{"compound": "Si (elemental silicon)", "space_group": "#227", "system": "decohesion at a (111) layer of lead atoms substituting for silicon, 1.95 Pb atoms/nm² (1 per 4 primitive surface cells), charge-neutral supercell, cleaved between atomic layers 2.36 Å apart", "method": "HSE06 on r²SCAN geometries", "remark": "not checked against measurements; may depend on the slab's thickness; less certain, as the guest may lift the face's reconstruction", "change in relaxed work of separation per Pb atom (bulk-to-surface segregation energy, negative if embrittling) [eV]": -1.49, "relative change in relaxed W_sep vs. the pure crystal [%]": -15.2, "ideal work of separation to form two relaxed surfaces [J/m^2]": 2.59}